According to r2SCAN+rVV10, one Kr atom in Si3N4 glass (at one cell's lowest site, centred 2.53 Å from the nearest atom of the undisturbed glass, closest contact Kr to N 2.70 Å) (remark: not checked against measurements; a learned potential made the glass) has a solution energy (relative to the free gas, negative if bound) of 1.86 eV and a ZPE term in the dissolution energy of 0.03 eV.